DFT (r2SCAN) run on interstitial B at the Σ5 (310)[001] symmetric tilt grain boundary in fluorite CoSi2, solute coverage 1.12 atoms/nm² (remark: not checked against measurements; a lower structure may exist) finished: minimum E_seg with respect to an equivalent bulk CoSi2 site (negative if bound) = -1.08 eV